Simulation summary

Compound  Symmetry  Functional  Refractive index at 589 nm (at 28° from c)  Refractive index at 589 nm (at 13° from a)  Refractive index at 589 nm (along b)
SrLa2F8  Cm  r2SCAN shifted to the HSE06 gap  1.52  1.55  1.56